AlN:Sn (P63mc, [Sn] = 3.0×10²¹ cm⁻³, 6.25% of Al sites), periodic charge-neutral doping, pristine r2SCAN lattice constants, SOC not included by HSE06 on r2SCAN geometries (remark: not checked against measurements) => computed mean energy of the minority-spin in-gap impurity band above the valence band maximum 5.51 eV, computed lower edge of the spin-down (minority) in-gap impurity band relative to E<sub>V</sub> 4.68 eV, computed in-gap impurity band (IB) upper edge for minority spin (VBM = 0) 5.90 eV, percentage occupancy of the spin-down (minority) impurity band in the gap 0.0 %, degree of localisation on Sn of the minority-spin impurity band in the gap 31 %, contribution from the neighbours of Sn to the impurity band in the band gap (minority spin) 50 %
Mg-substituted 4H-SiC (P63mc, 2.78% of Si atoms replaced, dopant density 1.3×10²¹ cm⁻³), ordered array of neutral impurities on quasi-cubic (k) sites, 4 nearest-neighbor C, pure host's r2SCAN lattice, local symmetry 3m, spin-orbit coupling neglected by LAK on r2SCAN geometries (remark: not checked against measurements; another form is close in energy, and other methods may prefer it; the valence band edge is ill-defined) => computed mean energy of the minority-spin in-gap impurity band above the valence band maximum 0.54 eV, computed lower edge of the spin-down (minority) in-gap impurity band relative to E<sub>V</sub> 0.27 eV, computed in-gap impurity band (IB) upper edge for minority spin (VBM = 0) 0.77 eV, percentage occupancy of the spin-down (minority) impurity band in the gap 2 %, degree of localisation on Mg of the minority-spin impurity band in the gap 5 %, contribution from the neighbours of Mg to the impurity band in the band gap (minority spin) 47 %